Simulation summary

formula  symmetry  system  method  remark  substitution energy [eV]
C-type scandium oxide  -  strontium atom occupying a scandium lattice site (Sr_Sc) (site 1 of 2), 1 in 16  r²SCAN  -  5.43
IrCuAl₂  Fm3̄m, no. 225  gallium atom occupying an aluminum lattice site (Ga_Al), 1 in 16  GGA-PBEsol  -  0.75
rock-salt zirconium carbide  Fm3̄m, no. 225  niobium atom occupying a zirconium lattice site (Nb_Zr), 1 in 16  r²SCAN+SOC  -  0.53
Hf3Zr5N8  R-3m  Ta substituting for Zr (site 3 of 3), 1 in 10  r²SCAN+SOC  doubtful: it includes the strain energy of another functional's geometry  2.00
CaBi₂HfO₆  R3, no. 146  germanium atom occupying a bismuth lattice site (Ge_Bi) (site 2 of 2), 1 in 6  r²SCAN  -  1.24
RaCdSbF  P4/nmm, no. 129  arsenic atom occupying an antimony lattice site (As_Sb), 1 in 8  r²SCAN+rVV10+SOC  -  -0.16
ZrInSb2  Amm2  Ti substituting for Zr, 1 in 6  GGA-PBEsol  -  0.96
SrCa₃Mg  Pm3̄m, no. 221  yttrium atom occupying a strontium lattice site (Y_Sr), 1 in 6  vdW-DF  -  0.42
MoReS₃Te  Pm, no. 6  antimony atom occupying a molybdenum lattice site (Sb_Mo) (3-fold site), 1 in 4  HSE  doubtful: it includes the strain energy of another functional's geometry  3.50
MnCo5Ge3  P63/mcm  Zn substituting for Co (11-fold site), 1 in 20  PET-OMat-S (machine-learned potential)  not the ground state  0.86
Sr2CuSi2O7  P-421m  Li substituting for Cu, 1 in 4  HSE  doubtful: it includes the strain energy of another functional's geometry  -0.24
Al₂BPAs₂  P3m1, no. 156  cadmium atom occupying an aluminum lattice site (Cd_Al) (next to 3 As and 1 P), 1 in 8  WC  doubtful: it includes the strain energy of another functional's geometry  1.50